First-principles data

We ran PBE0-D3(BJ)//ωB97X-D3(BJ) on the gas-phase dissociation ZnMe(OPh) → ZnMe + OPh (remark: not checked against measurements) and found that its BDE(0 K) is 3.04 eV.
We ran r²SCAN-D4//ωB97X-D3(BJ) on the reaction Co(CO)(NO)(OH2)(g) → Co(CO)(OH2)(g) + NO(g) (remark: not checked against measurements) and found that its BDE(0 K) is 2.27 eV.
When the reaction TiCl3(NH2)(g) → TiCl2(NH2)(g) + Cl(g) is calculated with PBE0-D3(BJ)//ωB97X-D3(BJ) (remark: not checked against measurements), the BDE(0 K) is 3.95 eV.
When the gas-phase dissociation InMe(OMe)2 → InMe(OMe) + OCH3 is calculated with ωB97M-V//ωB97X-D3(BJ) (remark: not checked against measurements), the BDE(0 K) is 3.06 eV.
We ran PBE0-D3(BJ)//ωB97X-D3(BJ) on the gas-phase dissociation Ir(Me-amd)(cod) → Ir(cod) + Me-amd (Me-amd: N,N'-dimethylacetamidinato, cod: 1,5-cyclooctadiene) (remark: not checked against measurements) and found that its BDE(0 K) is 4.72 eV.
We ran r²SCAN-D4//ωB97X-D3(BJ) on the gas-phase dissociation Ni(CO)2(N2) → Ni(CO)(N2) + CO (remark: not checked against measurements) and found that its BDE(0 K) is 1.70 eV.
When the gas-phase dissociation SnMe3(SMe) → SnMe2(SMe) + CH3 is calculated with r²SCAN-D4//ωB97X-D3(BJ) (remark: not checked against measurements), the BDE(0 K) is 2.57 eV.
When the reaction AlCl2(NCO)(g) → AlCl2(g) + NCO(g) is calculated with PBE0-D3(BJ)//ωB97X-D3(BJ) (remark: not checked against measurements), the BDE(0 K) is 5.03 eV.
We ran PBE0-D3(BJ)//ωB97X-D3(BJ) on the reaction AlHI2(g) → AlI2(g) + H(g) (remark: not checked against measurements) and found that its BDE(0 K) is 3.18 eV.
We ran r²SCAN-D4//ωB97X-D3(BJ) on the gas-phase dissociation Co(CO)2(NO)(NCMe) → Co(CO)(NO)(NCMe) + CO (NCMe: acetonitrile) (remark: not checked against measurements) and found that its BDE(0 K) is 1.66 eV.
We ran r²SCAN-D4//ωB97X-D3(BJ) on the reaction WHF(g) → WH(g) + F(g) (remark: not checked against measurements) and found that its BDE(0 K) is 5.67 eV.
We ran B2GP-PLYP-D3(BJ)//ωB97X-D3(BJ) on the gas-phase dissociation In(acac) → In + acac (acac: acetylacetonato) (remark: not checked against measurements) and found that its BDE(0 K) is 4.04 eV.
When the gas-phase dissociation GeCl3(OPh) → GeCl3 + OPh is calculated with PBE0-D3(BJ)//ωB97X-D3(BJ) (remark: not checked against measurements), the BDE(0 K) is 2.67 eV.
We ran r²SCAN-D4//ωB97X-D3(BJ) on the gas-phase dissociation IrI → Ir + I (remark: not checked against measurements; includes a large, rough spin-orbit shift) and found that its BDE(0 K) is 2.76 eV.
We ran B2GP-PLYP-D3(BJ)//ωB97X-D3(BJ) on the gas-phase dissociation HfEtCl → HfCl + C2H5 (remark: not checked against measurements; the spin-orbit correction may lower a closed shell slightly too much; spin-contaminated) and found that its BDE(0 K) is 2.95 eV.
When the gas-phase dissociation ScCl2(SMe) → ScCl2 + SMe is calculated with B2GP-PLYP-D3(BJ)//ωB97X-D3(BJ) (remark: not checked against measurements), the BDE(0 K) is 3.88 eV.
When the reaction ClNO(g) → NO(g) + Cl(g) is calculated with CCSD(T)//ωB97X-D3(BJ) (remark: not checked against measurements), the BDE(0 K) is 1.53 eV.
We ran B2GP-PLYP-D3(BJ)//ωB97X-D3(BJ) on the gas-phase dissociation InH(OH) → InH + OH (remark: not checked against measurements) and found that its BDE(0 K) is 2.40 eV.
When the reaction MoOClBr(g) → MoOBr(g) + Cl(g) is calculated with ωB97M-V//ωB97X-D3(BJ) (remark: not checked against measurements), the BDE(0 K) is 4.42 eV.
We ran PBE0-D3(BJ)//ωB97X-D3(BJ) on the gas-phase dissociation CuCp(CO) → CuCp + CO (remark: not checked against measurements) and found that its BDE(0 K) is 2.08 eV.
We ran PBE0-D3(BJ)//ωB97X-D3(BJ) on the gas-phase dissociation Mo(CO)5(CNMe) → Mo(CO)4(CNMe) + CO (CNMe: methyl isocyanide) (remark: not checked against measurements) and found that its BDE(0 K) is 1.74 eV.
When the gas-phase dissociation SnMe3(CH2tBu) → SnMe2(CH2tBu) + CH3 is calculated with ωB97M-V//ωB97X-D3(BJ) (remark: not checked against measurements), the BDE(0 K) is 2.98 eV.
When the reaction ScOF(g) → ScO(g) + F(g) is calculated with r²SCAN-D4//ωB97X-D3(BJ) (remark: not checked against measurements), the BDE(0 K) is 6.11 eV.
We ran r²SCAN-D4//ωB97X-D3(BJ) on the gas-phase dissociation SnMe3(CF3) → SnMe2(CF3) + CH3 (remark: not checked against measurements) and found that its BDE(0 K) is 2.70 eV.
We ran ωB97M-V//ωB97X-D3(BJ) on the reaction GaF2Cl(g) → GaF2(g) + Cl(g) (remark: not checked against measurements) and found that its BDE(0 K) is 4.09 eV.
When the gas-phase dissociation Ir(acac)2 → Ir(acac) + acac (acac: acetylacetonato) is calculated with r²SCAN-D4//ωB97X-D3(BJ) (remark: not checked against measurements), the BDE(0 K) is 5.14 eV.
When the reaction SiF3(NCO)(g) → SiF2(NCO)(g) + F(g) is calculated with ωB97M-V//ωB97X-D3(BJ) (remark: not checked against measurements), the BDE(0 K) is 7.03 eV.
We ran CCSD(T)//ωB97X-D3(BJ) on the reaction BH3(NH3)(g) → BH3(g) + NH3(g) (remark: not checked against measurements) and found that its BDE(0 K) is 1.13 eV.
When the reaction NiCl(OH)(g) → NiCl(g) + OH(g) is calculated with ωB97M-V//ωB97X-D3(BJ) (remark: not checked against measurements; an electronic state is unsure), the BDE(0 K) is 3.64 eV.
When the reaction SiF2(NiPr2)(g) → SiF2(g) + NiPr2(g) is calculated with B2GP-PLYP-D3(BJ)//ωB97X-D3(BJ) (remark: not checked against measurements), the BDE(0 K) is 2.06 eV.
When the gas-phase dissociation Rh(acac)(C2H4)2 → Rh(C2H4)2 + acac (acac: acetylacetonato) is calculated with PBE0-D3(BJ)//ωB97X-D3(BJ) (remark: not checked against measurements), the BDE(0 K) is 3.62 eV.
When the gas-phase dissociation ZnMe → Zn + CH3 is calculated with CCSD(T)//ωB97X-D3(BJ) (remark: not checked against measurements), the BDE(0 K) is 0.66 eV.